Computed values

We ran r2SCAN+rVV10 on La2TeS3 (Pma2) and found that its heat of formation is -2.04 eV per atom. When RbCdAs (P6_3/mmc, hexagonal) is calculated with HSE06 hybrid DFT, the calculated direct band gap is 0.41 eV. When Be2ThB2O7 (Pmn21) is calculated with HSE06 hybrid DFT, the calculated direct band gap is 6.52 eV and the volumetric mass density is 6.38 g/cm^3. We ran r2SCAN+U on TiOF2 (P-6m2, hexagonal) (element: K) and found that its abs(ΔV)/number of K atoms inserted is 5.0 Å^3, its V_avg for K intercalation is 2.79 V and its specific capacity Q at full K insertion is 78 mAh/g.